DFT results

amorphous Ru70Ta30, nonmagnetic calculation; r²SCAN (remark: not checked against measurements; a learned potential made the glass; rough, from one cell); bulk modulus: 280 GPa
TaC (tantalum carbide) in No. 225; r²SCAN; unrelaxed bulk modulus (homogeneous strain, fixed internal coordinates): 339 GPa
Ti2CN in No. 141; r²SCAN; unrelaxed bulk modulus (homogeneous strain, fixed internal coordinates): 282 GPa
amorphous Ta50C25N25, nonmagnetic calculation; r²SCAN (remark: not checked against measurements; a learned potential made the glass; rough, from one cell); bulk modulus: 240 GPa
Ru2Al3 in No. 139; r²SCAN; unrelaxed bulk modulus (homogeneous strain, fixed internal coordinates): 199 GPa
amorphous Al60Ti40, nonmagnetic calculation; r²SCAN (remark: not checked against measurements; a learned potential made the glass; rough, from one cell); bulk modulus: 110 GPa
amorphous TiSi, nonmagnetic calculation; r²SCAN (remark: not checked against measurements; a learned potential made the glass; rough, from one cell); bulk modulus: 140 GPa
amorphous Ru50Zr50, nonmagnetic calculation; r²SCAN (remark: not checked against measurements; a learned potential made the glass; rough, from one cell); bulk modulus: 170 GPa
MoC (molybdenum monocarbide) in No. 187; r²SCAN; unrelaxed bulk modulus (homogeneous strain, fixed internal coordinates): 364 GPa
RhAl in Pm-3m; r²SCAN; unrelaxed bulk modulus (homogeneous strain, fixed internal coordinates): 214 GPa
amorphous Ta50N32O18, nonmagnetic calculation; r²SCAN (remark: not checked against measurements; a learned potential made the glass; rough, from one cell); bulk modulus: 230 GPa
WC (tungsten carbide) in No. 187; r²SCAN; unrelaxed bulk modulus (homogeneous strain, fixed internal coordinates): 405 GPa